{"formula": "amorphous InGaZnO4 of low density (5.53 g/cm³)", "case": "In atom (bonded to 6 O; 3.15 Å from the defect) at interstitial H (charge +1; as a hydroxyl; nearest metals Zn at 2.4 Å, Zn at 2.5 Å, Zn at 2.7 Å, In at 3.1 Å and Ga at 3.4 Å)", "xc": "LAK on r²SCAN geometries", "remark": "such values missed their lab check, which had only other elements; a learned potential made the glass; includes a lasting rearrangement of the glass", "QCC C_Q for In-115 [MHz]": 150}